Calculated properties

1. Ru substituting for Al at the Σ5 (310)[001] symmetric tilt grain boundary in L1_2-Al<sub>3</sub>Sc, substituting for Al 0.4 Å from the boundary plane, one solute atom per 1.06 nm²: DFT (r2SCAN) (remark: not checked against measurements) segregation energy relative to a substitutional site in bulk Al<sub>3</sub>Sc (negative = favorable segregation) -0.61 eV